DFT results

compound & symmetry & method & ΔE_f [eV atom⁻¹] & experimental value \\
\hline
HfB & #55 & DFT (PBE) & -0.7 & HfB (phase not stated): formation enthalpy = -47 kcal/mol, or -1.02 eV/atom (298 K) \\
SmTlPb2 & #123 & DFT (r2SCAN) & -0.4 & - \\
Fr2GeH6 & #160 & DFT (r2SCAN) & -0.1 & - \\
AgVWO6 & #8 & DFT (r2SCAN) & -2.0 & - \\